Calculated properties

* junction between SiGe (18.75% Ge) and Si₀.₀₆₂₅Ge₀.₉₀₆₂₅Sn₀.₀₃₁₂₅, strained to Si (110): HSE06 + SOC (remark: a layer has next to no gap) computed bandgap of Si₀.₈₁₂₅Ge₀.₁₈₇₅ 0.955 eV